Within AM05, WAu2Ag in P4/mmm is found to have a mean atomic volume of 16.3 Å^3/atom.

TaPdCu4 in F-43m was studied in PET-OMat-S (machine-learned potential), where its mean atomic volume equals 13.1 Å^3/atom.

Within PET-OMat-S (machine-learned potential), SrCu2Te2 in Fmmm is found to have a maximum zone-centre phonon frequency ω_max of the modelled cell of 143.9 cm^-1.

ordered ZnS0.25Te0.75 in P3m1 was studied in LDA, where its formation energy equals -0.49 eV atom⁻¹.

Within HSE06, Si3C2 in Cm (+1.6% biaxial strain in the (001) plane) is found to have a calculated band gap of 0.00 eV.

Within PET-MAD-S 1.6+D3(BJ) (machine-learned potential), KHg2InSe4 in I222 is found to have a bulk elastic modulus of 22 GPa.

CsH2N in Cm (-1% biaxial strain in the (100) plane) was studied in PBEsol (remark: without LO-TO splitting), where its highest-frequency Γ mode without LO–TO splitting equals 3357 cm^-1.

Ba4SbSe2Br in I4/mmm was studied in HISS, where its orientationally averaged effective hole mass (harmonic average) equals 0.370 m0.